First-principles data

Ga$_{2}$LiSc (R-3m)
functional: r²SCAN
(ρλ)_ab: 20.44 10⁻¹⁶ Ω m²
c-axis resistivity–mean free path product: 17.52 10⁻¹⁶ Ω m²

Al$_{3}$Zn$_{2}$Ba (P6/mmm)
functional: PBEsol
(ρλ)_ab: 12.06 10⁻¹⁶ Ω m²
c-axis resistivity–mean free path product: 11.79 10⁻¹⁶ Ω m²
Voigt-Reuss-Hill Poisson ratio ν$_{VRH}$: 0.235
polycrystalline longitudinal sound velocity: 4.848 km s⁻¹
transverse elastic wave velocity in the polycrystal: 2.852 km s⁻¹
Debye temperature (elastic): 345.2 K

Zr$_{3}$Lu (P4/mmm)
functional: PBEsol
(ρλ)_ab: 8.238 10⁻¹⁶ Ω m²
c-axis resistivity–mean free path product: 9.738 10⁻¹⁶ Ω m²

CuPtMo (P-6m2)
functional: r²SCAN
(ρλ)_ab: 17.16 10⁻¹⁶ Ω m²
c-axis resistivity–mean free path product: 8.147 10⁻¹⁶ Ω m²

Pd3Si2 (P-3m1)
functional: PBEsol
(ρλ)_ab: 7.919 10⁻¹⁶ Ω m²
c-axis resistivity–mean free path product: 8.508 10⁻¹⁶ Ω m²
Voigt-Reuss-Hill Poisson ratio ν$_{VRH}$: 0.408
polycrystalline longitudinal sound velocity: 5.053 km s⁻¹
transverse elastic wave velocity in the polycrystal: 1.995 km s⁻¹
Debye temperature (elastic): 274.3 K

NiRu$_{2}$ (P-62m)
functional: PBEsol
(ρλ)_ab: 8.459 10⁻¹⁶ Ω m²
c-axis resistivity–mean free path product: 5.362 10⁻¹⁶ Ω m²
Voigt-Reuss-Hill Poisson ratio ν$_{VRH}$: 0.305
polycrystalline longitudinal sound velocity: 6.507 km s⁻¹
transverse elastic wave velocity in the polycrystal: 3.446 km s⁻¹
Debye temperature (elastic): 494.7 K

Ta2Mo (P-3m1)
functional: PBEsol
(ρλ)_ab: 5.968 10⁻¹⁶ Ω m²
c-axis resistivity–mean free path product: 6.649 10⁻¹⁶ Ω m²
Voigt-Reuss-Hill Poisson ratio ν$_{VRH}$: 0.387
polycrystalline longitudinal sound velocity: 4.493 km s⁻¹
transverse elastic wave velocity in the polycrystal: 1.933 km s⁻¹
Debye temperature (elastic): 254.1 K

Al$_{2}$AgNiRu (I4mm)
functional: PBEsol
(ρλ)_ab: 10.36 10⁻¹⁶ Ω m²
c-axis resistivity–mean free path product: 15.52 10⁻¹⁶ Ω m²
Voigt-Reuss-Hill Poisson ratio ν$_{VRH}$: 0.288
polycrystalline longitudinal sound velocity: 5.878 km s⁻¹
transverse elastic wave velocity in the polycrystal: 3.207 km s⁻¹
Debye temperature (elastic): 448.0 K

Ta3Au (P4/mmm)
functional: PBEsol
(ρλ)_ab: 9.563 10⁻¹⁶ Ω m²
c-axis resistivity–mean free path product: 8.996 10⁻¹⁶ Ω m²

ZnRh$_{2}$Ta (I4/mmm)
functional: r²SCAN
(ρλ)_ab: 53.11 10⁻¹⁶ Ω m²
c-axis resistivity–mean free path product: 5.695 10⁻¹⁶ Ω m²

MoP (P-6m2)
functional: mBEEF
(ρλ)_ab: 12.98 10⁻¹⁶ Ω m²
c-axis resistivity–mean free path product: 9.167 10⁻¹⁶ Ω m²

Pd$_{2}$Ge (I4/mmm)
functional: vdW-DF-cx
(ρλ)_ab: 17.00 10⁻¹⁶ Ω m²
c-axis resistivity–mean free path product: 6.954 10⁻¹⁶ Ω m²
energy difference ΔE with respect to the P-62m phase: 171.8 meV atom⁻¹